Calculations on Al on Ti's site in amorphous Ti42Si8N50 (mean over sites) with r2SCAN meta-GGA (remark: not checked against measurements; a learned potential made the glass; sites were chosen for an easy hop of the host's atom) yield an energy barrier for hopping into an adjacent Ti vacancy of 0.77 eV.

With RPBE on r2SCAN geometries, we obtain for substitutional Ru on the Ti site in amorphous TiSi (mean over sites) (remark: not checked against measurements; a learned potential made the glass; sites were chosen for an easy hop of the host's atom) an energy barrier for hopping into an adjacent Ti vacancy of 0.81 eV.

With RPBE on r2SCAN geometries, we obtain for substitutional W on the Ti site in amorphous TiSi (mean over sites) (remark: not checked against measurements; a learned potential made the glass; sites were chosen for an easy hop of the host's atom) an energy barrier for hopping into an adjacent Ti vacancy of 1.15 eV.

With PBEsol on r2SCAN geometries, we obtain for In on Ti's site in amorphous TiN (mean over sites) (remark: not checked against measurements; a learned potential made the glass; some hops end in hardly any well; sites were chosen for an easy hop of the host's atom) an energy barrier for hopping into an adjacent Ti vacancy of 0.46 eV and a ΔEa vs Ti self-diffusion, vacancy hop (barrier difference − binding) of -1.13 eV.

With r2SCAN meta-GGA, we obtain for substitutional Au on the Ti site in amorphous TiSi (mean over sites) (remark: not checked against measurements; a learned potential made the glass; only 1 site gave a value; sites were chosen for an easy hop of the host's atom) an energy barrier for hopping into an adjacent Ti vacancy of 0.28 eV.

Calculations on substitutional Ag on the Ti site in amorphous Ti47N33O20 (mean over sites) with PBEsol on r2SCAN geometries (remark: not checked against measurements; a learned potential made the glass; some hops don't start from their lowest state; only 2 sites gave a value; sites were chosen for an easy hop of the host's atom) yield an energy barrier for hopping into an adjacent Ti vacancy of 0.29 eV.

Calculations on substitutional Mo on the Ti site in amorphous Ru50Ti50 (mean over sites) with RPBE on r2SCAN geometries (remark: not checked against measurements; a learned potential made the glass; only 1 site gave a value; sites were chosen for an easy hop of the host's atom) yield an energy barrier for hopping into an adjacent Ti vacancy of 1.93 eV.

Calculations on substitutional Rh on the Ti site in amorphous Ti35Al15N50 (mean over sites) with PBEsol on r2SCAN geometries (remark: not checked against measurements; a learned potential made the glass; other atoms move most in some hops; some hops don't start from their lowest state; sites were chosen for an easy hop of the host's atom) yield an energy barrier for hopping into an adjacent Ti vacancy of 0.28 eV.

Calculations on substitutional Pd on the Ti site in amorphous Ti42C17N41 (mean over sites) with PBEsol on r2SCAN geometries (remark: not checked against measurements; a learned potential made the glass; some hops end in hardly any well; sites were chosen for an easy hop of the host's atom) yield an energy barrier for hopping into an adjacent Ti vacancy of 0.49 eV.